Pt$_9$Fe$_2$Cr (P4/mmm) by r2SCAN => formation energy per atom -0.31 eV atom⁻¹
TiAcTlS$_4$ (P2$_1$/m) by r2SCAN+rVV10 => formation energy per atom -1.64 eV atom⁻¹
Cs2SiH5F (I4mm) by r2SCAN => formation energy per atom -0.81 eV atom⁻¹
Au$_2$PtCa$_3$ (Cmmm) by r2SCAN => formation energy per atom -0.87 eV atom⁻¹
C4H6B12Cs2I12N2 (C2/m) by r2SCAN+rVV10 => formation energy per atom -0.35 eV atom⁻¹
Mo$_3$Ta$_2$Ti$_3$ (Immm) by r2SCAN => formation energy per atom -0.04 eV atom⁻¹
U$_2$Tm$_3$O$_{10}$ (C2/m) by r2SCAN+U => formation energy per atom -3.81 eV atom⁻¹
GaZnNi$_6$ (P4/mmm) by r2SCAN => formation energy per atom -0.19 eV atom⁻¹
RbLiHgS2 (I-4m2) by r2SCAN+rVV10 => formation energy per atom -1.03 eV atom⁻¹
PdRhNi$_2$ (P4/mmm) by r2SCAN => formation energy per atom 0.02 eV atom⁻¹
CsTlO (C2/m) by r2SCAN+rVV10 => formation energy per atom -1.13 eV atom⁻¹
CrFeLi$_2$O$_4$ (P$\bar{1}$) by r2SCAN+U => formation energy per atom -2.17 eV atom⁻¹
AgTi$_4$P$_6$O$_{24}$ (P$\bar{1}$) by r2SCAN => formation energy per atom -2.61 eV atom⁻¹
Li3TbAs2 (P-3m1) by r2SCAN => formation energy per atom -1.16 eV atom⁻¹
BaTlRb$_2$Br$_5$ (Cmc2$_1$) by r2SCAN+rVV10 => formation energy per atom -1.86 eV atom⁻¹
La4Zn3Ga (R-3m) by r2SCAN => formation energy per atom -0.41 eV atom⁻¹